{"compound": "Sr2NiAuP2", "space_group": "P-6m2", "method": "GGA-PBEsol", "remark": "without LO-TO splitting", "maximum zone-center phonon frequency (no LO-TO splitting) [cm-1]": 322}